Computed values

At the r²SCAN level, a neutral Ga-on-Sb antisite in Ga3AlP2Sb2 (C2) (32-atom cell, from the pure elements) shows a formation energy E_f of 1.8 eV.
At the optB88-vdW level, a neutral Sb monovacancy (V_Sb) (site 1 of 2) in K2Sb2SeTe3 (#1) (supercell size: 32 atoms, reference: pure elements) (remark: doubtful: it includes the strain energy of another functional's geometry) shows a formation energy E_f of 1.9 eV.
According to r2SCAN+rVV10, a neutral V vacancy in NbVFe2 (P4/mmm) (32-atom cell, from the pure elements) (remark: doubtful: it includes the strain energy of another functional's geometry) has a formation energy E_f of 3.1 eV.
According to rev-vdW-DF2, a neutral Al vacancy (next to 4 As) in In3Al3P2As4 (C222) (24-atom cell, from the pure elements) (remark: doubtful: it includes the strain energy of another functional's geometry) has a formation energy E_f of 3.5 eV.
According to LDA, a neutral Ge vacancy (next to 3 Ge and 1 Si) in SiGe (Imm2) (32-atom cell, Ge-rich) has a formation energy E_f of 2.8 eV.
At the AM05 level, a neutral Al-on-Cu antisite (Al_Cu) in PtNi2CuAl4 (#47) (supercell size: 32 atoms, reference: pure elements) (remark: doubtful: it includes the strain energy of another functional's geometry) shows a formation energy E_f of 0.8 eV.
At the HSE level, a neutral Si monovacancy (V_Si) (next to 3 Al and 6 Y) in YAlSi (#157) (supercell size: 27 atoms, reference: pure elements) (remark: doubtful: it includes the strain energy of another functional's geometry) shows a formation energy E_f of 2.2 eV.
According to vdW-DF2, a neutral P-on-S antisite (P_S) in a sheet of Ag2CdP2S6 (supercell size: 33 atoms, reference: pure elements) (remark: doubtful: it includes the strain energy of another functional's geometry) has a formation energy E_f of 1.8 eV.
According to GGA-PBEsol, a neutral Y monovacancy (V_Y) in YRhPtSi2 (#129) (supercell size: 40 atoms, reference: pure elements) has a formation energy E_f of 4.4 eV.
At the GGA-PBEsol level, a neutral Au-on-Zn antisite (Au_Zn) in Au4AgZn2Al (#166) (supercell size: 32 atoms, reference: pure elements) shows a formation energy E_f of 0.4 eV.
At the r²SCAN level, a neutral V-on-Ta antisite (site 3 of 3) in Ta4NbVN6 (P-6) (36-atom cell, from the pure elements) shows a formation energy E_f of 0.8 eV.
According to MACE-MPA-0 (machine-learned potential), a neutral Ge-on-Fe antisite in FeAlGe (I4mm) (27-atom cell, from the pure elements) has a formation energy E_f of 3.3 eV.
At the OFR2 level, a neutral Sb interstitial in Ga6AlAs6Sb (R3m) (42-atom cell, from the pure elements) (remark: doubtful: it includes the strain energy of another functional's geometry) shows a formation energy E_f of 3.9 eV.
At the optB88-vdW level, a neutral Pd monovacancy (V_Pd) in MgPdGa (#187) (supercell size: 36 atoms, reference: pure elements) (remark: doubtful: it includes the strain energy of another functional's geometry) shows a formation energy E_f of 1.9 eV.
At the HSE level, a neutral Mg vacancy in BaMg2MnSe4 (Cmcm) (32-atom cell, from the pure elements) (remark: doubtful: it includes the strain energy of another functional's geometry) shows a formation energy E_f of 4.6 eV.
According to GGA-PBEsol, a neutral Cl monovacancy (V_Cl) (6-fold site) in Ac4CoCl5 (#12) (supercell size: 30 atoms, reference: pure elements) has a formation energy E_f of 4.0 eV.